Calculated properties

Calculations on the homogeneous gas-phase protolytic reaction between Rh(NH₂)₃F₃ and NH₃ producing Rh(NH₂)₄F₂ and HF with PW6B95-D3(BJ)//ωB97X-D3(BJ) (remark: the same calculation in ωB97M-V missed its lab check on transition metals' reaction enthalpies; spin-contaminated) yield a reaction enthalpy at 298 K of -10.6 kJ/mol.
With r2SCAN+rVV10//rev-vdW-DF2, we obtain for the reaction IrO(Cp)* → Ir(Cp)* + O* on Ir(100) (remark: this method puts whole depositions too far uphill; an adsorbate's ring lies on the surface, and has nearly left its metal) a reaction energy (each species adsorbed separately) of -0.39 eV.
With r2SCAN, we obtain for Geᵢ migration in tetragonal Ta₄N₅ (tantalum nitride) (I4/m, no. 87) a Bader charge of Ge (at the transition state) of 1.30 e, a magnetic moment of Ge (at the transition state) of 0 μB, a relaxation volume (at the transition state) of 16.7 Å³ and a shortest Ge-N distance (at the transition state) of 1.99 Å.
Calculations on an O atom (bonded to 2 Ga and 1 Zn; to 3 Ga without the defect; 1.75 Å from the defect) at an O vacancy (charge +2; the missing O was bonded to 2 Ga and 1 Zn; nearest metals Zn at 1.9 Å, Ga at 2.5 Å, Ga at 2.8 Å, Ga at 2.8 Å and Ga at 3.2 Å) in amorphous gallium zinc oxide with an atomic Ga:Zn ratio of 2:1 with HSE06 on r2SCAN geometries (remark: such values missed their lab check; a learned potential made the glass) yield a quadrupole coupling C_Q of ¹⁷O of 5.88 MHz.
With HSE06 at r2SCAN's lattice, we obtain for a vacancy of As next to interstitial H in zinc-blende GaAs (F-43m) (charge 0, Cs symmetry, local vibrational mode: the 3rd highest of 3, a bend or wag of H across its bond to Ga) (remark: the cell may be too small) a harmonic wavenumber (64-site cell, one k-point) of 512 cm-1.
With r2SCAN, we obtain for an O atom (neighbours Zn at 1.86 Å (which has 3 O), Ga at 1.86 Å (4 O), Zn at 1.95 Å (4 O); 2.97 Å from the defect) at an O vacancy holding one H (charge +1; as H on metal; the missing O was bonded to 4 Zn; nearest metals Zn at 1.8 Å, Zn at 2.1 Å, Zn at 2.7 Å, Zn at 2.8 Å and Ga at 3.5 Å) in a-In–Ga–Zn–O with cation ratio In:Ga:Zn = 1:3:6 (remark: not checked against measurements; a learned potential made the glass; without the cell's charged background, about 0.2 eV higher per unit of positive charge; with the core hole its sign may differ) an initial-state O 1s binding-energy shift (relative to its element's mean in the defect-free film) of 0.22 eV and an initial-state O 1s binding-energy shift (relative to the same atom without the defect) of 0.32 eV.
With a mean-field microkinetic model on r2SCAN+rVV10//rev-vdW-DF2 (worse than guessing on published processes), we obtain for thermal ALD of NiAl on Al-terminated NiAl(100) from NiCp(NO), then AlH(CH3)2 (doses: 10 Pa for 2 s then 100 Pa for 10 s, with 5 s purges) (remark: this model missed its lab check; growth from the precursor alone may be false; the precursor already loosens a ligand as it lands; the model has no sink for the precursor's carbon, so any that stays limits growth; saturation is unsure, as dense layers rebuild the surface; the cycles deposit an excess of the co-reactant's metal, with solid AlN favoured; the co-reactant alone keeps depositing its own metal) a net Al growth per cycle (300 °C) of 330 atoms/nm² and a net Ni growth per cycle (300 °C) of 0.00 atoms/nm².
Calculations on a defect pair of a substitutional zinc impurity at the gallium site and a gallium vacancy in GaN (gallium nitride) (total magnetic moment 0 μB for q = 0 and 1 μB for q = -1, metastable configuration at q = -1) with HISS (remark: the same atoms are lower as another defect; such values missed their lab check) yield a vertical emission energy if radiative (electron capture at charge 0) of 0.58 eV, a vertical photoionization energy (electron release from charge -1) of 2.77 eV, a vertical emission energy if radiative (hole capture at charge -1) of 1.29 eV and a vertical photoionization energy (hole release from charge 0) of 3.48 eV.